[HISS] InGaZnO4 (P2/m), vacancy of Zn next to interstitial H, with its cations ordered, net spin 1 μB at charge +2 and 0 μB at charge +1 (remark: this method missed its lab check): transition level above valence band (+2/+1) = 0.83 eV, transition level below conduction band (+2/+1) = 3.21 eV
[optB88-vdW//r²SCAN+rVV10] bare Ru(0001), reaction HfCp(NMe2)3 → Hf(C5H5)(NMe2)2* + NMe2* (HfCp(NMe2)3 = (cyclopentadienyl)tris(dimethylamido)hafnium) at a full inhibitor layer of trimethoxy(propyl)silane (bound by Si(nPr)(OMe)3 → SiC6H15O3* + ½ H2; 1.9 per nm²), 1.57 nm² cell (remark: not checked against measurements; a product has no bond to the surface, and might desorb; the inhibitors move aside, over an unknown barrier): reaction energy (from the separated reactants to the adsorbed products) = 1.18 eV
[HSE06 hybrid DFT] a-HfO₂-coated a-In₂O₃, In atom (bonded to 6 O at 2.06 to 2.37 Å; 7.0 Å into the amorphous In2O3 from the interface) in a stack (remark: one small model of the interface): intrinsic-atomic-orbital (IAO) charge of In (ground state) = 1.26 e
[PBE0-D3(BJ)//ωB97X-D3(BJ)] gas-phase EI fragmentation RhOF + e⁻ → [RhF]⁺ + O + 2e⁻ (remark: not checked against measurements): thermochemical threshold energy at 0 K = 13.18 eV
[r²SCAN + Landauer transport] CsCl-type NiAl bicrystal with P-for-Ni substitution at its Σ5 (210)[001] symmetric tilt boundary, 1.36 solute atoms/nm² (remark: this method missed its lab check on pure metals' clean boundaries; may not be converged): specific resistance added to the clean boundary's = 0.209 fΩ m², specific resistance = 1.03 fΩ m², mean electron reflection probability = 51.1 %, Landauer conductance per area = 0.4978 ×10¹⁵ S/m²
[rev-vdW-DF2] reaction MoCp2Cl2* + Si* → MoCp2Cl* + SiCl* on Mo(110) (remark: this method puts whole depositions too far uphill): reaction energy (each species adsorbed separately) = -2.43 eV
[r²SCAN+rVV10] (101) surface of α-cristobalite SiO₂ with 4.9 Q³ silanols/nm², band of the antisymmetric deformation of CH3 bonded to C (2 modes per cell) at the reacting site after the step O-H* + Ru(EtCp)(dmpd) → O-Ru(EtCp)* + Hdmpd (dmpd = 2,4-dimethylpentadienyl), 1.6 nm² supercell (remark: the product may have lower forms): share of the named motion in the band = 75 %
[RPBE//rev-vdW-DF2] the reaction SiBrCl2* → SiCl2* + Br* on Si-terminated C49-TiSi2(021) (axes a < c < b): activation barrier from the adsorbed reactant = 0.61 eV